Calculated properties

At the SG4 level, trigonal PbHg5S2Te4 (P3m1) (remark: without LO-TO splitting) shows a highest optical phonon frequency at Γ of 243 cm⁻¹.
At the r2SCAN level, orthorhombic ScNiC2 (Amm2) (remark: without LO-TO splitting) shows a highest optical phonon frequency at Γ of 1388 cm⁻¹.
According to GFN1-xTB (tight binding), Pt7Ag (Fm-3m) (remark: without LO-TO splitting) has a highest optical phonon frequency at Γ of 181 cm⁻¹.
According to PET-OMAD-S (machine-learned potential), monoclinic Ag3Ga2BiSe6 (C2/m) (remark: without LO-TO splitting) has a highest optical phonon frequency at Γ of 180 cm⁻¹.
According to PBEsol, orthorhombic Al3Si5N9O (Pbcm) (remark: without LO-TO splitting) has a highest optical phonon frequency at Γ of 1248 cm⁻¹.
At the PET-OMat-S (machine-learned potential) level, tetragonal BeMgO2 (I-42d) (remark: without LO-TO splitting) shows a highest optical phonon frequency at Γ of 698 cm⁻¹.
At the optPBE-vdW level, InAlPSb (P2221) (remark: without LO-TO splitting) shows a highest optical phonon frequency at Γ of 353 cm⁻¹.
According to MACE-MPA-0 (machine-learned potential), rhombohedral LuZnPO (R-3m) (remark: without LO-TO splitting) has a highest optical phonon frequency at Γ of 468 cm⁻¹.
At the GFN1-xTB (tight binding) level, trigonal Pb5Se4Te (P-3m1) (remark: without LO-TO splitting) shows a highest optical phonon frequency at Γ of 187 cm⁻¹.
At the PET-OMAD-S (machine-learned potential) level, Ge4SnSe2Te3 (R3m) (remark: without LO-TO splitting) shows a highest optical phonon frequency at Γ of 175 cm⁻¹.
At the MACE-MPA-0 (machine-learned potential) level, monoclinic Al2Si2O7 (P21/c) (remark: without LO-TO splitting) shows a highest optical phonon frequency at Γ of 1174 cm⁻¹.
According to PET-MAD-S 1.6 (machine-learned potential), orthorhombic LaIrCu (Imma) (remark: without LO-TO splitting) has a highest optical phonon frequency at Γ of 214 cm⁻¹.
According to PBEsol, tetragonal Hf2NbGe2 (P4/mbm) (remark: without LO-TO splitting) has a highest optical phonon frequency at Γ of 277 cm⁻¹.
At the SevenNet-l3i5 (machine-learned potential) level, orthorhombic TaVMn (Imma) (remark: without LO-TO splitting) shows a highest optical phonon frequency at Γ of 333 cm⁻¹.
According to PET-OMAD-S (machine-learned potential), Pt2Cu3Ag2 (R3m) (remark: without LO-TO splitting) has a highest optical phonon frequency at Γ of 235 cm⁻¹.
According to HSE06, tetragonal La3Cu2 (I4/mmm) (remark: without LO-TO splitting) has a highest optical phonon frequency at Γ of 111 cm⁻¹.
At the PBEsol level, rhombohedral Sr2SbTaO6 (R-3) (at 6 GPa) (remark: without LO-TO splitting) shows a highest optical phonon frequency at Γ of 771 cm⁻¹.
At the HSE12 level, tetragonal VCr7 (P4/mmm) (remark: without LO-TO splitting) shows a highest optical phonon frequency at Γ of 397 cm⁻¹.
At the PET-OMat-S (machine-learned potential) level, Pt7In (Fm-3m) (remark: without LO-TO splitting) shows a highest optical phonon frequency at Γ of 190 cm⁻¹.
At the rVV10 level, monoclinic C4H4N8O2 (P21/c) (at 6 GPa) (remark: without LO-TO splitting) shows a highest optical phonon frequency at Γ of 3250 cm⁻¹.
At the SevenNet-0 (machine-learned potential) level, KCaNb2O6 (Cmmm) (remark: without LO-TO splitting) shows a highest optical phonon frequency at Γ of 665 cm⁻¹.
According to r2SCAN, Cs2TeCl4I2 (I4/m) (remark: without LO-TO splitting) has a highest optical phonon frequency at Γ of 262 cm⁻¹.
According to PET-OMat-S (machine-learned potential), TaNbW2C3 (R3m) (remark: without LO-TO splitting) has a highest optical phonon frequency at Γ of 664 cm⁻¹.
According to SevenNet-0 (machine-learned potential), tetragonal Hf2Pd3Ag (P4mm) (remark: without LO-TO splitting) has a highest optical phonon frequency at Γ of 177 cm⁻¹.
According to Stillinger-Weber (force field), HgZn5S5Se (P3m1) (remark: without LO-TO splitting) has a highest optical phonon frequency at Γ of 459 cm⁻¹.
At the PET-OMat-S (machine-learned potential) level, HfPd6Ge6 (P6/mmm) (remark: without LO-TO splitting) shows a highest optical phonon frequency at Γ of 275 cm⁻¹.
According to PET-OMAD-S+D3(BJ) (machine-learned potential), monoclinic C7H10O5 (P21) (remark: without LO-TO splitting) has a highest optical phonon frequency at Γ of 3068 cm⁻¹.
According to SevenNet-l3i5 (machine-learned potential), tetragonal CsRbK2Ca4P4 (I4mm) (remark: without LO-TO splitting) has a highest optical phonon frequency at Γ of 252 cm⁻¹.
At the MACE-MPA-0 (machine-learned potential) level, tetragonal InB4PSb4 (I-4) (remark: without LO-TO splitting) shows a highest optical phonon frequency at Γ of 431 cm⁻¹.
According to PET-OMat-S (machine-learned potential), tetragonal Pt5CuP (P4/mmm) (remark: without LO-TO splitting) has a highest optical phonon frequency at Γ of 323 cm⁻¹.
According to LDA, cubic BaIn3 (Pm-3m) (remark: without LO-TO splitting) has a highest optical phonon frequency at Γ of 127 cm⁻¹.
At the PET-OMat-S (machine-learned potential) level, tetragonal LiAg2NbSe4 (P-42m) (remark: without LO-TO splitting) shows a highest optical phonon frequency at Γ of 365 cm⁻¹.